Calculated properties

Fr2LiYAt6 (I4/mmm, tetragonal) was studied in CAM-B3LYP, where its calculated largest eigenvalue gap in the neighborhood of the Fermi level equals 6.003 eV and its calculated E_LUMO − E_HOMO equals 6.003 eV.

Y5Cu4Ga(110) (P4/mmm, tetragonal) (4.9 Å thick film) was studied in r2SCAN meta-GGA (remark: doubtful), where its density of states within about 0.2 eV of the Fermi energy equals 1.073 states/eV per atom.

MgTi2Nb(110) (P4/mmm, tetragonal) (11.7 Å thick film) was studied in HSE06 hybrid DFT, where its WF equals 4.26 eV.

Hf2ZrNb2S10 (P3m1, trigonal) was studied in r²SCAN+D3(BJ), where its unit-cell parameter a equals 3.539 Å and its length of lattice vector c equals 29.32 Å.

The (0001) surface of Pt3Pd (P63/mmc) (9.3 Å film) was studied in r²SCAN+SOC, where its γ_surf equals 1.47 J/m2.

Sc3FeC4(100) (Immm, orthorhombic) (5.0 Å thick film) was studied in PBEsol+DMFT, where its largest long-lived d-shell local moment in the paramagnetic state equals 1.544 μB, its instantaneous d-shell moment (maximum over sites) equals 2.186 μB and its quasiparticle mass renormalisation equals 2.150.

A (10-10) film of Ca3IrAl3Si2 (~12 Å thick, indexed on the ordered crystal's axes, outermost Ca replaced by Mg) was studied in HSE06 hybrid DFT, where its WF equals 4.08 eV.

Neutral Xe in an interstitial position (Xe_{i}) in LaCu2F8 (I422, tetragonal) (calculated in a cell of 33 atoms) was studied in DFT (PBEsol), where its density of states within about 0.4 eV of the Fermi energy equals 0.295 states/eV per atom, its spin polarization near the Fermi level equals 2.02 %, its total spin magnetic moment of the cell equals 2.672 μB and its largest on-site spin moment equals 0.912 μB.

Within SOGGA, a neutral Hg-on-Cs antisite defect (HgCs) in Cs2SnHgBr6 (R-3, rhombohedral) (calculated in a cell of 30 atoms) is found to have a calculated E_LUMO − E_HOMO of 0.000 eV.

A Sn atom occupying an Al lattice site (SnAl) in Y3AlC3 (Pmma, orthorhombic) (1/4 substitution) was studied in r2SCAN meta-GGA, where its substitution energy equals -0.18 eV.

Fe5B2Ge (I4/mcm) was studied in MACE-MPA-0 (machine-learned potential), where its elastic modulus C44 equals 117.0 GPa, its maximum phonon frequency at Γ (simulation cell) equals 569.3 cm^-1, its isotropic Poisson ratio (VRH) equals 0.278, its aggregate compressional wave velocity V_P equals 6.518 km/s, its shear sound speed (polycrystalline) equals 3.616 km/s and its Debye temperature from elastic constants equals 555.2 K.

Within HSE06 hybrid DFT, a neutral In vacancy (VIn) (site 5 of 5) in In5GaP3As3 (Cm, monoclinic) (36-site supercell, all Δμ = 0 relative to the elemental phases) (remark: doubtful: it includes the strain energy of another functional's geometry) is found to have an E_f of 4.75 eV.

Within r²SCAN+D4, InAl4P4As (Imm2, orthorhombic) (remark: doubtful) is found to have a hole conductivity effective mass (directional harmonic mean) of 0.370 mₑ.

Within r²SCAN+SOC, a S atom occupying a Se lattice site (SSe) in Zr3Zn4Se (I4/mcm, tetragonal) (1/4 substitution) is found to have a density of states within about 0.4 eV of the Fermi energy of 0.471 states/eV per atom.

Within WC, a Nb atom occupying a Ti lattice site (NbTi) in TiPd6In (P4/mmm, tetragonal) (1/4 substitution) is found to have a density of states within about 0.4 eV of the Fermi energy of 0.411 states/eV per atom.

Within mTASK, Al2Si2P3Br3 (P31m, trigonal) is found to have a hole conductivity effective mass (directional harmonic mean) of 1.548 mₑ.

Within r²SCAN+D3(BJ)-ATM, a neutral As vacancy (site 5 of 8) in In5Ga3As8 (Pm) (32-atom cell, from the pure elements) is found to have an E_f of 2.86 eV.

Within HSE06 hybrid DFT, Au3In3Sn(0001) (R-3, rhombohedral) (11.3 Å thick film) (remark: doubtful: it includes the strain energy of another functional's geometry) is found to have a γ_surf of 0.44 J/m2.

Ge substituting for Bi (site 2 of 2) in Y3BiO7 (P-1) (1 in 4) was studied in r²SCAN+D3(BJ), where its total spin magnetic moment of the cell equals 1 μB and its largest on-site spin moment equals 0.221 μB.

Within DFT (PBEsol), an O atom occupying a N lattice site (ON) (site 1 of 2) in Ba2CN2BrI (Cm, monoclinic) (1/8 substitution) is found to have a unit-cell parameter a of 10.63 Å, a b lattice parameter of 4.824 Å, a length of lattice vector c of 7.497 Å, a mean dopant–nearest-neighbour distance of 1.220 Å and a change in average atomic volume of -1.351 %.

Within rVV10, the neutral Se self-interstitial (Se_{i}) in ZrSn2Se6 (P-3m1, trigonal) (calculated in a cell of 36 atoms) is found to have a calculated E_LUMO − E_HOMO of 0.000 eV.

Within DFT (PBEsol), Sc10As3Se3 (P-62m, hexagonal) is found to have a density of states within about 0.4 eV of the Fermi energy of 0.696 states/eV per atom.

Within optB88-vdW, La2Pd2SiGe3 (Amm2, orthorhombic) (remark: doubtful: it includes the strain energy of another functional's geometry) is found to have an E_form of -0.82 eV/atom.

MgScGa(110) (F-43m, cubic) (9.0 Å thick film) was studied in DFT (PBEsol), where its ionization potential equals 3.93 eV.

UCuAs2(100) (P4/nmm, tetragonal) (3.9 Å thick film) was studied in DFT (PBEsol), where its WF equals 4.80 eV.

Within DFT (PBEsol), neutral O in an interstitial position (O_{i}) in Y2ScAu2 (P4/mbm, tetragonal) (30-site supercell, all Δμ = 0 relative to the elemental phases) is found to have an E_f of -5.97 eV.

Within r²SCAN+D3(BJ), the neutral Cl self-interstitial (Cl_{i}) in Rb2PdF2Cl2 (Pmm2, orthorhombic) (28-site supercell, all Δμ = 0 relative to the elemental phases) is found to have an E_f of 0.55 eV.

Within DFT (PBEsol), Pt8Pd(110) (I4/mmm, tetragonal) (17.6 Å thick film) is found to have a WF of 5.76 eV.

A neutral H vacancy (VH) in Na2HOBr (P21/m, monoclinic) (30-site supercell, all Δμ = 0 relative to the elemental phases) was studied in PET-OMat-S+D3(BJ) (machine-learned potential), where its E_f equals 2.90 eV.

Co21NiPt2 (Immm) was studied in r2SCAN meta-GGA, where its volume per atom equals 11.3 Å^3/atom.

Ru2Rh3Pt4(100) (C2/m, monoclinic) (21.8 Å thick film) was studied in HSE06 hybrid DFT, where its calculated band gap E_g equals 0.00 eV.

An In atom occupying a vanadium lattice site (In_{V}) in Y2VO5 (C2/c, monoclinic) (1/4 substitution) was studied in GW (G₀W₀@r²SCAN) (remark: doubtful), where its calculated largest eigenvalue gap in the neighborhood of the Fermi level equals 3.057 eV.